When the (0001) intermetallic Mg<sub>6</sub>Rh<sub>2</sub>Pd surface (P-3m1) (16.9 Å thick layer) is calculated with r2SCAN+rVV10, the calculated electronic band gap is 0.00 eV.